DFT results

A neutral Au interstitial in Sr2Au2Sb (space group C2/m) (30-atom cell, from the pure elements) was studied in PET-OMAD-S (machine-learned potential), where its E_form equals 0.83 eV.
A neutral tantalum vacancy defect (VTa) in TaGe2 (space group P3212, trigonal) (Ge-rich limit, 27-atom supercell) was studied in r2SCAN+rVV10 (remark: doubtful: it includes the strain energy of another functional's geometry), where its E_form equals 1.77 eV.
Within LDA, a neutral Cd-on-Mg antisite in Mg2Cd3ZnTe6 (space group P-4m2) (24-atom cell, from the pure elements) (remark: doubtful: it includes the strain energy of another functional's geometry) is found to have an E_form of 0.88 eV.
Within r2SCAN, neutral antisite calcium on the aluminum sublattice (CaAl) in Al3PtCa2 (space group R-3m, rhombohedral) (24-atom cell, chemical potentials of the pure elements) is found to have an E_form of 1.95 eV.